Calculated properties

With rev-vdW-DF2, we obtain for the band of the rock of SiH3 bonded to Sn (2 modes per cell) at the reacting site after the step SiH4(g) → SiH3* + H* (at the two atoms of one dimer (bare Si and bare Sn)) on pristine Si(001)(2×1) (2.4 nm² supercell) (remark: the product may have lower forms) an intensity-weighted band center in the harmonic approximation of 457 cm-1. With r2SCAN+rVV10, we obtain for the band of the symmetric C-H stretch of CH2 bonded to two C (mixed with the symmetric C-H stretch of CH3 bonded to C; one mode per cell) at the reacting site after the step O-H* + Si(nPr)Cl3 → O-Si(nPr)Cl2* + HCl on α-cristobalite SiO2(101) with 4.9 single silanols per nm² (1.6 nm² cell) (remark: such values missed their lab check in r2SCAN+rVV10; the product may have lower forms) a harm. freq. of 3015 cm-1, a band position with Morse anharmonic correction of 2886 cm-1 and a harmonic vibrational frequency upon H-to-D isotopic substitution of 2192 cm-1.